interstitial O near the SiO2/Si0.5Ge0.5(001) interface, with the Si0.5Ge0.5 strained to Si, 0.1 Å into the Si0.5Ge0.5 from interface 1, bonded to 2 Si at charge 0, bonded to 2 Si at charge -2
functional: HSE06
remark: one site in one model; a metastable level; its rebonding leaves an atom further out short of a bond; this method missed its lab check
ε_vert(-1→-2) − E_VBM(Si0.5Ge0.5): 0.72 eV
structural relaxation energy after vertical charging, q = -1 to q = -2: 0.30 eV
configuration coordinate displacement ΔQ for the -1/-2 transition: 2.9 amu^½ Å